Calculated properties

| Compound | Space group | System | Functional | Remark | Formation energy per atom [eV per atom] |
|---|---|---|---|---|---|
| MoReSe4 | Pmmn | sheet, 1 layer | HSE06+D3(BJ) | doubtful: it includes the strain energy of another functional's geometry | -0.3 |